First-principles data

NbHfC2 [R-3m, no. 166]
functional: HSE06 hybrid DFT
density of states within about 0.2 eV of the Fermi energy: 0.269 states/eV per atom
⟨vF⟩: 7.550 10⁵ m/s

SrMgPd2Zn2 [P-3m1]
functional: OFR2
density of states within about 0.2 eV of the Fermi energy: 0.415 states/eV per atom